DFT results

With r2SCAN+rVV10 shifted to the HSE06 gap, we obtain for monoclinic C3H5LiO4 (space group P21/c) a long-wavelength refractive index of 1.52, an ε∞ of 2.32, a n(589 nm) of 1.54, a Δn (long-wavelength limit) of 0.073, a birefringence at a wavelength of 589 nm of 0.075 and an Abbe value of 67.
With r2SCAN shifted to the HSE06 gap, we obtain for Tl3Al13S21 (space group Cm) a long-wavelength refractive index of 2.18, an ε∞ of 4.75, a n(589 nm) of 2.26, a Δn (long-wavelength limit) of 0.012, a birefringence at a wavelength of 589 nm of 0.014 and an Abbe value of 21.
Calculations on CsNaNbOF5 (space group Pbcn) with r2SCAN shifted to the HSE06 gap yield a long-wavelength refractive index of 1.55, an ε∞ of 2.40, a n(589 nm) of 1.56, a Δn (long-wavelength limit) of 0.091, a birefringence at a wavelength of 589 nm of 0.098 and an Abbe value of 55.
With r2SCAN+U+rVV10 shifted to the HSE06 gap, we obtain for orthorhombic Cs2FeSnBr6 (space group Immm) a long-wavelength refractive index of 2.08, an ε∞ of 4.32, a n(589 nm) of 2.23, an energy at which direct absorption first reaches 1 per micrometre of 2.75 eV, a calculated absorption onset energy minus bandgap of 0.12 eV and an energy at which direct absorption first reaches 10 per micrometre of 2.96 eV.